Calculated properties

With LAK + Boltzmann transport with a constant relaxation time, we obtain for trigonal Pb2Bi2Te5 (#164) (r2SCAN structure) (remark: the same calculation in r2SCAN missed its lab check on Hall coefficients for a constant mean free path; without dispersion, so weakly bound layers or chains may lie too far apart; its Fermi surface is small, so slight doping could change this greatly; it has a gap, or nearly one, in some functional, so may be no metal; so anisotropic that a polycrystal's value can lie far from the mean) a low-field Hall coefficient R0 for H ∥ a at T = 295 K of 391 ×10⁻¹⁰ m³/C, a low-field ordinary RH (295 K, H ∥ c) of 200 ×10⁻¹⁰ m³/C and an orientation-averaged normal Hall coefficient at 295 K (low field, negative for n-type conduction) of 328 ×10⁻¹⁰ m³/C.